Simulation summary

elementary step CCHCCH2O* + O* → CCHCCHO* + OH* on Ru(10-11) by rev-vdW-DF2 (remark: this method missed its lab check) → activation barrier from the separately adsorbed reactants 1.57 eV
the reaction CH3CH2OH* + O* → CH3CH2O* + OH* on Mo(110) by optB88-vdW//rev-vdW-DF2 (remark: the same calculation in rev-vdW-DF2 missed its lab check) → activation barrier from the separately adsorbed reactants 0.16 eV